| Crystal | Case | Method | Remark | Result |
|---|---|---|---|---|
| the reaction CH3OH* → CH2OH* + H* on Ir(111) precovered with 2.9 CH2CHCH2 per nm² | 1.03 nm² cell | RPBE//rev-vdW-DF2 | - | reverse barrier height, E$_b$,rev, from products at infinite separation on the surface 0.63 eV; E$_{TS}$ relative to the gas-phase reactant 1.40 eV |
| reaction HI* → H* + I* on Rh(111) precovered with 1.9 (MeCp) per nm² | 1.57 nm² of surface per periodic cell | RPBE//rev-vdW-DF2 | the saddle is mainly another motion than the bond's breaking | reverse barrier height, E$_b$,rev, from products at infinite separation on the surface 1.99 eV |
| reaction H$_2$* → 2 H* on Mo(321) precovered with 1.8 PhEt per nm² | 1.67 nm² cell, PhEt: ethylbenzene | optB88-vdW//rev-vdW-DF2 | the same calculation in rev-vdW-DF2 missed its lab check on clean surfaces' barriers | reverse barrier height, E$_b$,rev, from products at infinite separation on the surface 1.22 eV; E$_{TS}$ relative to the gas-phase reactant -0.25 eV |
| the reaction Si3H8* → SiH3SiH2SiH2* + H* on Co/Si-terminated CoSi(100) precovered with 8.5 Cl per nm² | 1.17 nm² cell | r²SCAN+rVV10//rev-vdW-DF2 | the same calculation in rev-vdW-DF2 missed its lab check on clean surfaces' barriers; the surface itself rearranges; the layer rearranges into a higher form than its reference, and a lower one may exist; the slab's lower magnetic state isn't used | reverse barrier height, E$_b$,rev, from products at infinite separation on the surface 0.33 eV; E$_{TS}$ relative to the gas-phase reactant 0.48 eV |
| HCOOH* → CHOH* + O* on Ru(10$\bar{1}$5) already carrying 5.9 × 10¹⁴ C$_2$H$_5$/cm² | 1.35 nm² of surface per periodic cell | RPBE//rev-vdW-DF2 | the layer rearranges into a higher form than its reference, and a lower one may exist; the layer rearranges into a lower form than its reference; the layer has a lower arrangement that the search missed; the search may have missed a lower arrangement of the layer | reverse barrier height, E$_b$,rev, from products at infinite separation on the surface 1.71 eV |
| SiH$_2$Cl$_2$* → SiHCl$_2$* + H* on O-precovered, Si-terminated tetragonal WSi$_2$(112) (14.5 O/nm²) | 1.24 nm² of surface per periodic cell | r²SCAN+rVV10//rev-vdW-DF2 | the same calculation in rev-vdW-DF2 missed its lab check on clean surfaces' barriers; the surface itself rearranges; the layer rearranges into a higher form than its reference, and a lower one may exist; an adsorbed state may be short-lived; the layer rearranges into a lower form than its reference; the layer has a lower arrangement that the search missed; the barrier may be too high, as the path starts above the reactants' lowest state; may include a further rebuilding of the surface | reverse barrier height, E$_b$,rev, from products at infinite separation on the surface 2.27 eV |
| MoBr$_3$* → MoBr$_2$* + Br* on Si-terminated Mo$_3$Si(110) with 17.7 Si/nm² preadsorbed | 1.35 nm² of surface per periodic cell | r²SCAN+rVV10//rev-vdW-DF2 | the same calculation in rev-vdW-DF2 missed its lab check on clean surfaces' barriers; the surface itself rearranges; the search may have missed a lower arrangement of the layer | reverse barrier height, E$_b$,rev, from products at infinite separation on the surface 0.35 eV; TS energy shift, covered minus clean surface, gas-referenced 0.00 eV |
| the reaction H2* → 2 H* on Ru/Si-terminated CsCl-type RuSi(110) precovered with 14.4 Si per nm² | 0.97 nm² cell | rev-vdW-DF2 | this method missed its lab check on clean surfaces' barriers; the surface itself rearranges | reverse barrier height, E$_b$,rev, from products at infinite separation on the surface 1.32 eV |